Calculated properties

CsYMo2O8 in P-3m1 was studied in r²SCAN, where its formation energy equals -2.62 eV per atom.

Within a calculation of effective masses (r2SCAN on HSE06's structure, without spin-orbit coupling), ThAgAsO in P4/nmm is found to have a hole mass in the lightest direction of 0.17 mₑ, a hole mass in the heaviest direction of 0.56 mₑ, a holes' distance to the next band at their edge of 0.00 eV, an electrons' least distance to the next band, among the states near their edge of 0.65 eV, a holes' least distance to the next band, among the states near their edge of 0.00 eV and a mean mass of the heavier carrier in r2SCAN of 0.23 mₑ.

SmOI in R-3m was studied in r2SCAN+rVV10, where its density equals 6.57 g/cm³ and its energy above competing phases equals 99 meV/atom.

Within r²SCAN, CdSnS2 in R-3m is found to have a net magnetic moment of 0.00 μB per atom.

BaMn2Bi2 in P-3m1 was studied in HSE, where its calculated least direct gap equals 0.99 eV.

PtGaAl in F-43m was studied in r²SCAN, where its volume equals 17.2 Å³ per atom.

Within r2SCAN+rVV10, cotunnite-type BaBr2 is found to have a formation energy of -2.56 eV per atom. As measured, it has a formation enthalpy of -750 kJ/mol.

YbPd2Ge2 in I4/mmm was studied in GGA-PBEsol, where its resistivity at 300 K equals 30.1 μΩ cm.

Within r²SCAN, BaNiSn2 in Cmcm is found to have a net magnetic moment of 0.00 μB per atom.

Ag4CuI4Br in P21 was studied in HSE, where its calculated least direct gap equals 2.39 eV.

Within PBEsol, of the electrons alone, at long wavelengths, Tb2Cd3Si3O12 in Ia-3d is found to have a refractive index of 1.998 and a birefringence of 0.000.

AcIn in Pm-3m was studied in r²SCAN, where its calculated band gap equals 0.00 eV.

Within r²SCAN, PbLaCuS3 in Cmcm is found to have an electronic permittivity of 8.38.

Within r2SCAN+rVV10, RbIClF in Cm is found to have a net magnetic moment of 0.00 μB per atom.

PtCdSn in F-43m was studied in r²SCAN, where its density equals 10.88 g/cm³, its energy above competing phases equals 8 meV/atom, its cohesive energy equals 3.78 eV/atom and its states at Fermi level equals 0.39 per eV per atom.

Within HSE, Ba2OF2 in P-3m1 is found to have a calculated least direct gap of 5.11 eV.

Within r2SCAN+rVV10, K2Na2Se3S3 in P1 is found to have a static dielectric constant of 9.2.

Li3TlF6 in R3 was studied in HSE, where its calculated least direct gap equals 5.30 eV.

Within GGA-PBEsol, MgPtAs in F-43m is found to have a net magnetic moment of 0.00 μB per atom.

Within r²SCAN, Ra2MgPdH6 in Fm-3m is found to have a density of 6.79 g/cm³, an energy above competing phases of 126 meV/atom, a cohesive energy of 2.68 eV/atom and a states at Fermi level of 0.04 per eV per atom.

Within r²SCAN, Li7Cu5Ta4O16 in P2 is found to have a volume of 10.7 Å³ per atom.

Within r2SCAN+rVV10, Pt5CdAs in P4/mmm is found to have a formation energy of -0.29 eV per atom.

GaGe2Br4F3 in P-6m2 was studied in rev-vdW-DF2, where its density equals 4.02 g/cm³ and its energy above competing phases equals 201 meV/atom.

L21 ScPd2In was studied in phonons alone in r2SCAN, at 300 K, where its mean free path of electrons at 300 K in r2SCAN equals 6.6 nm.